First-principles data

lanthanum carbide LaC8 (space group P6/mmm), (10-11) face, 12.7 Å thick film by r²SCAN => density of states within about 0.2 eV of the Fermi energy 0.169 states/eV per atom
intermetallic Mo2RhNi (space group P4/mmm) by r²SCAN+rVV10 => density of states within about 0.4 eV of the Fermi energy 0.853 states/eV per atom